DFT results

We ran DFT (r2SCAN) on MnCoPt6 (space group #123) and found that its magnitude of the Mn quadrupole coupling constant is 0.423 MHz and its highest nuclear quadrupole resonance frequency of manganese is 0.127 MHz.
When Y2CoPt4Ge3 (space group P-4m2) is calculated with r2SCAN + SOC, the μ_orb of Y (spins ∥ c) is -0.009 Bohr magnetons.
We ran r2SCAN+rVV10 on BaSrNiIr (space group #160) and found that its V/N is 31.7 Å³ per atom.
When Ca3Fe2N4 (space group #44) is calculated with DFT (r2SCAN), the root-mean-square displacement of nitrogen atoms along a at 298 K is 0.125 angstrom, the root-mean-square displacement of nitrogen atoms along b at 298 K is 0.083 angstrom and the rms displacement of N along c at 298 K is 0.103 angstrom.
We ran r2SCAN + SOC on holes in Ba(OH)2 (space group P21/c) (remark: The holes are so heavy that they may hop rather than move in bands, which the calculation assumes) and found that its peak thermoelectric power factor per relaxation time at 300 K is 4.4 ×10¹⁰ W/(m K² s), its peak thermoelectric power factor per relaxation time at 600 K is 6.0 ×10¹⁰ W/(m K² s) and its peak thermoelectric power factor per relaxation time at 900 K is 6.5 ×10¹⁰ W/(m K² s).
We ran DFT (r2SCAN) on the 193Ir Mössbauer spectrum of ordered HfCoIrGa0.5Al0.5 (space group #115) and found that its Ir quadrupole splitting is 0.23 mm/s, its electric field gradient (EFG) Vzz at iridium nuclei is 1.50 ×10²¹ V/m² and its iridium electric field gradient (EFG) asymmetry parameter is 0.08.
When Ce5Sb3 (space group #193) is calculated with r2SCAN+rVV10, the electron population outside the atomic regions per formula unit is 0.21.
We ran r2SCAN shifted to the HSE06 gap on La3Re2O10 (space group C2/m) and found that its α_direct at λ = 589 nm is 15 per μm.
When CaAg2Au4Ge (space group #166) is calculated with DFT (r2SCAN), the electric field gradient (EFG) Vzz at silver nuclei is -0.31 ×10²¹ V/m².
We ran DFT (r2SCAN) on Si:H glass (71 at.% Si and 29 at.% H, 2.209 g/cm3) (remark: a learned potential made the glass) and found that its static relative permittivity is 19.112.
When IrPt (space group #129) is calculated with DFT (r2SCAN), the electric field gradient (EFG) Vzz at iridium nuclei is -2.25 ×10²¹ V/m², the iridium electric field gradient (EFG) asymmetry parameter is 0.00, the magnitude of the Ir quadrupole coupling constant is 44.3 MHz, the highest nuclear quadrupole resonance frequency of iridium is 22.2 MHz, the electric field gradient (EFG) Vzz at platinum nuclei is 0.72 ×10²¹ V/m² and the platinum electric field gradient (EFG) asymmetry parameter is 0.00.
We ran DFT (PBE) on LiI (lithium iodide) (space group #225) and found that its zone-center transverse-optic mode frequency ωTO is 117 1/cm. As measured, it has a zone-centre TO phonon of 144 cm⁻¹ (NaCl structure).
When V4WFe (space group #123) is calculated with r2SCAN + SOC, the μ_orb of Fe (spins ∥ c) is 0.037 Bohr magnetons and the orbital contribution to the Fe magnetic moment with spins oriented along the a axis is 0.039 Bohr magnetons.
When a W_Nb center in Ba6SnNb4O18 (space group #166) (6c site (0, 0, 0.45), most favorable growth conditions for this defect) is calculated with r2SCAN with HSE06 band edges (remark: further charges may be stable), the ΔHf (EF = E_VBM + Eg/2) is -0.89 eV.
We ran r2SCAN+rVV10 on LiOH·H2O (space group #12) (temp. 300 K) and found that its 4ph percentage of the scattering rate of heat-carrying modes is 12 and its percentage of lattice thermal conductivity from wave-like tunnelling is 9.
When TiCrB3 (space group #63) is calculated with r2SCAN + SOC, the Cr orbital moment for magnetization along [0.85 0.01 1] is -0.015 Bohr magnetons and the orbital moment μL of Cr with magnetisation parallel to [0 2 −1] is -0.011 Bohr magnetons.